Computed values

3R-CaSi2 (R-3m), neutral C in an interstitial position, under -1.2% of biaxial strain in the (0001) plane, 48-atom cell | WC | density of states within about 0.4 eV of the Fermi energy 0.207 states/eV per atom
Nb2Se3 (P-1), neutral Se interstitial, 30-atom cell | PBE | density of states within about 0.4 eV of the Fermi energy 0.442 states/eV per atom